Al3PSb2 in P3m1; AM05 (remark: doubtful: it includes the strain energy of another functional's geometry); E_f: -0.17 eV per atom
MnNiC2O6 in R-3; DFT-PBE; theoretical density: 3.939 g cm⁻³; avg. NN distance r_NN: 1.469 Å; length of lattice vector a: 4.717 Å; unit-cell parameter c: 15.34 Å; avg. NN distance at the Ni site (6 neighbors): 2.102 Å
nickel dioxide (NiO2) in R-3m, -1.2% (0001) biaxial strain; PBE+D3(BJ); atomic volume: 10.7 Å3/atom
MgScAlO4 in R3m, +0.8% uniaxial strain along [11-20]; rigid-ion Morse (force field); strain energy: 0.389 meV/atom; σ (uniaxial, tension positive): 1.408 GPa
CdZn3S3Se in P3m1; PET-OMat-S (machine-learned potential) (remark: without LO-TO splitting); maximum zone-center phonon frequency (no LO-TO splitting): 322 cm-1
α-bismuth monoiodide in C2/m, C2/m (form 2) before relaxation; PBE+D3(BJ); shortest Bi–X distance (X any atom): 3.039 Å
YOs4Sb12 in Im-3; DFT-PBE (remark: doubtful); density of states N(E) averaged over approximately E_F ± 0.4 eV: 0.338 states/eV per atom
InAlGa2Sb4 in Cm; MACE-MPA-0 (machine-learned potential); lowest optical phonon frequency at Γ (imaginary shown as negative): 41.49 cm-1
GeSi2O6 in C222; DFT-PBE (remark: doubtful); hole effective mass m_h* harmonically averaged over directions: 3.037 mₑ
RuCo3Si8 in Cmmm; r2SCAN+rVV10; density of states N(E) averaged over approximately E_F ± 0.4 eV: 0.358 states/eV per atom
WMoS2Se2 in P3m1, -2.4% (0001) biaxial strain; PBE+D3(BJ); atomic volume: 17.8 Å3/atom
ScAl3O6 in R3, on the lattice of GaAl3O6; DFT-PBEsol; avg. NN distance r_NN: 1.861 Å; avg. NN distance at the Sc site (6 neighbors): 2.080 Å